crystal, space group, theory, result
monoclinic Al3BN2As2, No. 8, PET-MAD-S 1.6 (machine-learned potential), VRH shear modulus G 69.40 GPa; Hill Young's modulus EH 176.1 GPa; Voigt-Reuss-Hill Poisson ratio ν_VRH 0.269; longitudinal wave speed cL in a polycrystal 7.399 km s⁻¹; aggregate shear-wave velocity VS 4.162 km s⁻¹; Debye temperature ΘD from the average sound velocity 572.5 K
rhombohedral Zn7S2Se2Te3, No. 160, PET-OMat-S+D3(BJ) (machine-learned potential), VRH shear modulus G 25.46 GPa; Hill Young's modulus EH 66.50 GPa; elastic stiffness c11 96.72 GPa; elastic stiffness c12 38.11 GPa; elastic stiffness c13 33.87 GPa; elastic stiffness c33 109.1 GPa
orthorhombic Ru5Ga, No. 65, MACE-MPA-0 (machine-learned potential), VRH shear modulus G 104.5 GPa; Hill Young's modulus EH 273.9 GPa; Voigt-Reuss-Hill Poisson ratio ν_VRH 0.310; longitudinal wave speed cL in a polycrystal 5.814 km s⁻¹; aggregate shear-wave velocity VS 3.050 km s⁻¹; Debye temperature ΘD from the average sound velocity 419.8 K
monoclinic ordered Ga0.2Al0.8As, No. 8, PET-MAD-S 1.6 (machine-learned potential), "VRH shear modulus G 39.84 GPa; Hill Young's modulus EH 99.80 GPa; Voigt-Reuss-Hill Poisson ratio ν_VRH 0.253; hardness (Vickers, empirical estimate) 6.015 GPa; longitudinal wave speed cL in a polycrystal 5.483 km s⁻¹; aggregate shear-wave velocity VS 3.154 km s⁻¹"